Computed values

Boltzmann equation in r2SCAN, with Zr's mass set to 178.5 gives ZrSrP2 [R-3m, #166] (temperature: 300, mass of: Zr, mass: 178.5) (remark: without scattering by electrons; metallic, and in good metals electrons carry most of the heat; the lattice part leaves out scattering by electrons, so may be too high) a mean lattice thermal conductivity at 300 K by the Boltzmann equation in r2SCAN, with one element's mass changed of 6.44 W/(m K), a lattice thermal conductivity in its best direction at 300 K by the Boltzmann equation in r2SCAN, with one element's mass changed of 7.04 W/(m K), a lattice thermal conductivity in its worst direction at 300 K by the Boltzmann equation in r2SCAN, with one element's mass changed of 5.24 W/(m K), a ratio of the best direction's lattice thermal conductivity to the worst's at 300 K by the Boltzmann equation in r2SCAN, with one element's mass changed of 1.34, a mean lattice thermal conductivity with one isotope of each element at 300 K by the Boltzmann equation in r2SCAN, with one element's mass changed of 6.75 W/(m K) and a lattice thermal conductivity along a at 300 K by the Boltzmann equation in r2SCAN, with one element's mass changed of 7.04 W/(m K).
Boltzmann equation in r2SCAN gives ZrHf2N4 [C2/m, #12] (temperature: 300) a mean lattice thermal conductivity at 300 K by the Boltzmann equation in r2SCAN of 12.31 W/(m K), a lattice thermal conductivity in its worst direction at 300 K by the Boltzmann equation in r2SCAN of 9.15 W/(m K), a ratio of the best direction's lattice thermal conductivity to the worst's at 300 K by the Boltzmann equation in r2SCAN of 1.83, a mean width of the phonons, as a share of their frequency, at 300 K by the Boltzmann equation in r2SCAN of 1.64 % and a share of the lattice thermal conductivity that is tunnelling between modes at 300 K by the Boltzmann equation in r2SCAN of 2.31 %.